{"compound": "BaAg2Ga", "space_group": "R-3m", "method": "HSE06", "elastic modulus C13 [GPa]": 17.48, "elastic modulus C33 [GPa]": 59.93, "elastic modulus C44 [GPa]": 9.07, "Poisson's ratio (Hill)": 0.313, "longitudinal wave speed cL in a polycrystal [km s⁻¹]": 3.095, "isotropic aggregate VS [km s⁻¹]": 1.616}
{"compound": "Ru2NiGa", "space_group": "P4/mmm", "method": "r2SCAN", "elastic modulus C13 [GPa]": 212.9, "elastic modulus C33 [GPa]": 328.2, "elastic modulus C44 [GPa]": 173.0, "Poisson's ratio (Hill)": 0.299, "longitudinal wave speed cL in a polycrystal [km s⁻¹]": 6.153, "isotropic aggregate VS [km s⁻¹]": 3.293}
{"compound": "Hf2LiIn", "space_group": "P4/mmm", "method": "HSE06", "elastic modulus C13 [GPa]": 79.29, "elastic modulus C33 [GPa]": 118.1, "elastic modulus C44 [GPa]": 69.72, "Poisson's ratio (Hill)": 0.294, "longitudinal wave speed cL in a polycrystal [km s⁻¹]": 3.819, "isotropic aggregate VS [km s⁻¹]": 2.063}
{"compound": "Sr4BaS5", "space_group": "I4/mmm", "method": "PBEsol", "elastic modulus C13 [GPa]": 18.36, "elastic modulus C33 [GPa]": 117.6, "elastic modulus C44 [GPa]": 23.82, "Poisson's ratio (Hill)": 0.242, "longitudinal wave speed cL in a polycrystal [km s⁻¹]": 4.922, "isotropic aggregate VS [km s⁻¹]": 2.871}
{"compound": "InAl4P5", "space_group": "I-4", "method": "r2SCAN", "elastic modulus C13 [GPa]": 64.67, "elastic modulus C33 [GPa]": 130.2, "elastic modulus C44 [GPa]": 62.99, "Poisson's ratio (Hill)": 0.264, "empirical Vickers hardness estimate [GPa]": 7.296, "longitudinal wave speed cL in a polycrystal [km s⁻¹]": 7.172}
{"compound": "RbZnInBr6", "space_group": "P312", "method": "HSE06", "elastic modulus C13 [GPa]": 8.89, "elastic modulus C33 [GPa]": 14.51, "elastic modulus C44 [GPa]": 5.00, "Poisson's ratio (Hill)": 0.320, "longitudinal wave speed cL in a polycrystal [km s⁻¹]": 2.424, "isotropic aggregate VS [km s⁻¹]": 1.246}
{"compound": "K4GaBr5", "space_group": "I4", "method": "PBEsol", "elastic modulus C13 [GPa]": 5.02, "elastic modulus C33 [GPa]": 34.01, "elastic modulus C44 [GPa]": 4.49, "Poisson's ratio (Hill)": 0.287, "longitudinal wave speed cL in a polycrystal [km s⁻¹]": 2.919, "isotropic aggregate VS [km s⁻¹]": 1.594}
{"compound": "Zr2GaN", "space_group": "R-3m", "method": "PBEsol", "elastic modulus C13 [GPa]": 108.1, "elastic modulus C33 [GPa]": 233.6, "elastic modulus C44 [GPa]": 92.38, "isotropically averaged Drude plasma energy [eV]": 4.093, "Drude plasma frequency for light polarized in the basal plane [eV]": 4.130, "free-carrier plasma energy in the c direction [eV]": 4.019}
{"compound": "NaLaTe2", "space_group": "R-3m", "method": "optB88-vdW", "elastic modulus C13 [GPa]": 23.20, "elastic modulus C33 [GPa]": 44.97, "elastic modulus C44 [GPa]": 21.44, "Poisson's ratio (Hill)": 0.256, "longitudinal wave speed cL in a polycrystal [km s⁻¹]": 3.448, "isotropic aggregate VS [km s⁻¹]": 1.974}
{"compound": "rubidium azide (RbN3)", "space_group": "P4/mmm", "method": "PBEsol", "elastic modulus C13 [GPa]": 11.21, "elastic modulus C33 [GPa]": 71.08, "elastic modulus C44 [GPa]": 1.33, "Poisson's ratio (Hill)": 0.365}
{"compound": "Pb2SnCl6", "space_group": "R-3m", "method": "LDA", "elastic modulus C13 [GPa]": 20.97, "elastic modulus C33 [GPa]": 22.12, "elastic modulus C44 [GPa]": 12.96, "Poisson's ratio (Hill)": 0.330}
{"compound": "SrSnTeO6", "space_group": "P312", "method": "vdW-DF2", "elastic modulus C13 [GPa]": 45.37, "elastic modulus C33 [GPa]": 90.85, "elastic modulus C44 [GPa]": 39.03, "Poisson's ratio (Hill)": 0.282, "longitudinal wave speed cL in a polycrystal [km s⁻¹]": 5.284, "isotropic aggregate VS [km s⁻¹]": 2.911}
{"compound": "SrLa2Te2F4", "space_group": "I4/mmm", "method": "PBEsol", "elastic modulus C13 [GPa]": 52.45, "elastic modulus C33 [GPa]": 103.4, "elastic modulus C44 [GPa]": 41.92, "Poisson's ratio (Hill)": 0.271, "longitudinal wave speed cL in a polycrystal [km s⁻¹]": 4.499, "isotropic aggregate VS [km s⁻¹]": 2.522}
{"compound": "ZnAl2SnN4", "space_group": "I-42m", "method": "HSE06", "elastic modulus C13 [GPa]": 145.9, "elastic modulus C33 [GPa]": 261.5, "elastic modulus C44 [GPa]": 140.0, "Poisson's ratio (Hill)": 0.274, "longitudinal wave speed cL in a polycrystal [km s⁻¹]": 7.770, "isotropic aggregate VS [km s⁻¹]": 4.335}
{"compound": "Mo2Cu", "space_group": "I4/mmm", "method": "PBEsol", "elastic modulus C13 [GPa]": 168.8, "elastic modulus C33 [GPa]": 328.1, "elastic modulus C44 [GPa]": 51.76, "isotropically averaged Drude plasma energy [eV]": 4.757, "Drude plasma frequency for light polarized in the basal plane [eV]": 4.654, "free-carrier plasma energy in the c direction [eV]": 4.958}
{"compound": "NaYSeTe", "space_group": "R3m", "method": "PBEsol", "elastic modulus C13 [GPa]": 21.05, "elastic modulus C33 [GPa]": 50.53, "elastic modulus C44 [GPa]": 20.67, "Poisson's ratio (Hill)": 0.242, "longitudinal wave speed cL in a polycrystal [km s⁻¹]": 3.731, "isotropic aggregate VS [km s⁻¹]": 2.176}
{"compound": "Sr2SbI", "space_group": "R-3m", "method": "PBEsol", "elastic modulus C13 [GPa]": 15.92, "elastic modulus C33 [GPa]": 32.22, "elastic modulus C44 [GPa]": 15.57, "Poisson's ratio (Hill)": 0.253, "longitudinal wave speed cL in a polycrystal [km s⁻¹]": 3.086, "isotropic aggregate VS [km s⁻¹]": 1.774}
{"compound": "Al3AsSb2", "space_group": "P-4m2", "method": "PBEsol", "elastic modulus C13 [GPa]": 44.23, "elastic modulus C33 [GPa]": 86.73, "elastic modulus C44 [GPa]": 40.10, "Poisson's ratio (Hill)": 0.272, "empirical Vickers hardness estimate [GPa]": 4.781, "longitudinal wave speed cL in a polycrystal [km s⁻¹]": 4.964}
{"compound": "CaYSn2", "space_group": "P4/mmm", "method": "PBEsol", "elastic modulus C13 [GPa]": 42.05, "elastic modulus C33 [GPa]": 101.6, "elastic modulus C44 [GPa]": 30.77, "isotropically averaged Drude plasma energy [eV]": 5.599, "Drude plasma frequency for light polarized in the basal plane [eV]": 6.152, "free-carrier plasma energy in the c direction [eV]": 4.282}
{"compound": "RbBrCl2", "space_group": "R-3m", "method": "HSE06", "elastic modulus C13 [GPa]": 5.11, "elastic modulus C33 [GPa]": 27.05, "elastic modulus C44 [GPa]": 4.74, "Poisson's ratio (Hill)": 0.338, "longitudinal wave speed cL in a polycrystal [km s⁻¹]": 2.266, "isotropic aggregate VS [km s⁻¹]": 1.121}
{"compound": "Hf5Cr", "space_group": "P4/mmm", "method": "PBEsol", "elastic modulus C13 [GPa]": 93.14, "elastic modulus C33 [GPa]": 144.9, "elastic modulus C44 [GPa]": 53.23, "max. atomic spin moment ms [Bohr magnetons]": 1.065, "Poisson's ratio (Hill)": 0.335, "longitudinal wave speed cL in a polycrystal [km s⁻¹]": 3.616}
{"compound": "K2LiAs", "space_group": "R3m", "method": "optB88-vdW", "remark": "doubtful: it relaxed to a cell whose proportions differ from the given one's by over 8%", "elastic modulus C13 [GPa]": 7.64, "elastic modulus C33 [GPa]": 14.18, "elastic modulus C44 [GPa]": 10.95, "Poisson's ratio (Hill)": 0.212, "longitudinal wave speed cL in a polycrystal [km s⁻¹]": 3.575, "isotropic aggregate VS [km s⁻¹]": 2.162}
{"compound": "LaHfP2", "space_group": "R-3m", "method": "PBEsol", "elastic modulus C13 [GPa]": 85.31, "elastic modulus C33 [GPa]": 182.0, "elastic modulus C44 [GPa]": 95.58, "isotropically averaged Drude plasma energy [eV]": 4.714, "Drude plasma frequency for light polarized in the basal plane [eV]": 4.788, "free-carrier plasma energy in the c direction [eV]": 4.560}
{"compound": "LaYGa2", "space_group": "P4/mmm", "method": "HISS", "elastic modulus C13 [GPa]": 46.60, "elastic modulus C33 [GPa]": 100.1, "elastic modulus C44 [GPa]": 54.08, "Poisson's ratio (Hill)": 0.250, "longitudinal wave speed cL in a polycrystal [km s⁻¹]": 4.291, "isotropic aggregate VS [km s⁻¹]": 2.477}